DFT results

Q: What does r2SCAN + SOC give for Cs5ClF4 (C2/m)?
A: The r2SCAN band gap with spin-orbit coupling is 5.93 eV.

Q: What does r2SCAN give for TiPS (No. 71)?
A: The average Bader volume of Ti is 8.9 Å³, the average Bader volume of P is 18.3 Å³ and the average Bader volume of S is 19.1 Å³.